DFT results

Formula; Space group; Functional; Remark; Result
rhombohedral FrRb₂Ag₃Bi₂; R3̄m; DFT-PBEsol; -; K0 18 GPa
monoclinic Sc₆AlGaSi₄; C2/m; DFT (r2SCAN); -; "cell length a 5.598 Å; unit-cell edge length b 14.32 Å; length of lattice vector c 5.598 Å; mass per unit volume 3.546 g cm⁻³; mean NN distance 2.733 Å; interaxial angle β in the conventional cell 92.50 deg"
ZrSn2; I4/mcm; DFT (r2SCAN); -; "mass per unit volume 6.785 g cm⁻³; mean NN distance 3.016 Å; cell length a 7.236 Å; length of lattice vector c 6.144 Å; avg. NN distance at the Zr site (10 neighbors) 3.027 Å"
CrAl3; I4/mmm; r2SCAN+SOC; not the ground state; net magnetic moment μ 0.5 Bohr magnetons per atom